DFT results

compound  case  theory  remark  result
Al(CH3CH(CH2)CH3)2(iPr-amd) adsorbed on Al-terminated NiAl(100)  iPr-amd: N,N'-diisopropylacetamidinate  r2SCAN+rVV10//rev-vdW-DF2  the same calculation in rev-vdW-DF2 missed its lab check on binding energies  harmonic free energy of adsorption at 10 Pa (200 °C) -0.49 eV; harmonic free energy of adsorption at 10 Pa (300 °C) -0.12 eV; harmonic free energy of adsorption at 10 Pa (400 °C) 0.26 eV
SiF₃N(CH₃)₂ on Si/Ti-terminated Ti₅Si₃(0001)  -  optB88-vdW//rev-vdW-DF2  the same calculation in rev-vdW-DF2 missed its lab check on binding energies; the program warned about an electronic state  harmonic free energy of adsorption at 10 Pa (200 °C) -0.65 eV; harmonic free energy of adsorption at 10 Pa (300 °C) -0.35 eV; harmonic free energy of adsorption at 10 Pa (400 °C) -0.06 eV
AlCl₂I on θ-CuAl₂(101), Al/Cu termination  -  rev-vdW-DF2  this method missed its lab check on binding energies  harmonic free energy of adsorption at 10 Pa (200 °C) -0.41 eV; harmonic free energy of adsorption at 10 Pa (300 °C) -0.15 eV; harmonic free energy of adsorption at 10 Pa (400 °C) 0.10 eV
Mo(C₆H₆)₂ on Si-terminated tetragonal MoSi₂(112)  -  optB88-vdW//rev-vdW-DF2  the same calculation in rev-vdW-DF2 missed its lab check on binding energies  harmonic free energy of adsorption at 10 Pa (200 °C) 0.19 eV
adsorbed CHCNH₂ on the Al/Cu-terminated (001) facet of the η2 phase of CuAl (lattice parameters a > c > b)  -  optB88-vdW//rev-vdW-DF2  the same calculation in rev-vdW-DF2 missed its lab check on binding energies  harmonic free energy of adsorption at 10 Pa (200 °C) -1.33 eV; harmonic free energy of adsorption at 10 Pa (300 °C) -1.05 eV; harmonic free energy of adsorption at 10 Pa (400 °C) -0.77 eV
CH₃C(CH₂)OH on Ir(100)  -  rev-vdW-DF2  this method missed its lab check on binding energies  harmonic free energy of adsorption at 10 Pa (200 °C) -0.44 eV; harmonic free energy of adsorption at 10 Pa (300 °C) -0.16 eV; harmonic free energy of adsorption at 10 Pa (400 °C) 0.12 eV
AlCp adsorbed on Al/Ru-terminated RuAl(110)  -  r2SCAN+rVV10//rev-vdW-DF2  the same calculation in rev-vdW-DF2 missed its lab check on binding energies; an adsorbate's ring lies on the surface, and has nearly left its metal; the slab's lower magnetic state isn't used  harmonic free energy of adsorption at 10 Pa (200 °C) -1.99 eV; harmonic free energy of adsorption at 10 Pa (300 °C) -1.71 eV; harmonic free energy of adsorption at 10 Pa (400 °C) -1.44 eV
CO* on Al-terminated Ni₂Al₃(10-11)  -  optB88-vdW//rev-vdW-DF2  the same calculation in rev-vdW-DF2 missed its lab check on binding energies  harmonic free energy of adsorption at 10 Pa (200 °C) -0.22 eV; harmonic free energy of adsorption at 10 Pa (300 °C) 0.04 eV; harmonic free energy of adsorption at 10 Pa (400 °C) 0.29 eV
CH₃F on a C54 TiSi₂(131) surface terminated by both Si and Ti atoms (indexed with a < b < c)  -  r2SCAN+rVV10//rev-vdW-DF2  the same calculation in rev-vdW-DF2 missed its lab check on binding energies  harmonic free energy of adsorption at 10 Pa (200 °C) 0.18 eV; harmonic free energy of adsorption at 10 Pa (300 °C) 0.39 eV; harmonic free energy of adsorption at 10 Pa (400 °C) 0.60 eV
MoOI3 adsorbed on Si-terminated Mo5Si3(110)  -  rev-vdW-DF2  this method missed its lab check on binding energies  harmonic free energy of adsorption at 10 Pa (200 °C) -2.51 eV; harmonic free energy of adsorption at 10 Pa (300 °C) -2.18 eV; harmonic free energy of adsorption at 10 Pa (400 °C) -1.86 eV
C₂H₂/D0_23-ZrAl₃(110) (Al-terminated)  -  optB88-vdW//rev-vdW-DF2  the same calculation in rev-vdW-DF2 missed its lab check on binding energies  harmonic free energy of adsorption at 10 Pa (200 °C) -1.21 eV; harmonic free energy of adsorption at 10 Pa (300 °C) -0.95 eV; harmonic free energy of adsorption at 10 Pa (400 °C) -0.69 eV
CH₃CH₂CH₃ on Rh(100)  -  optB88-vdW//rev-vdW-DF2  the same calculation in rev-vdW-DF2 missed its lab check on binding energies  harmonic free energy of adsorption at 10 Pa (200 °C) 0.54 eV; harmonic free energy of adsorption at 10 Pa (300 °C) 0.76 eV; harmonic free energy of adsorption at 10 Pa (400 °C) 0.97 eV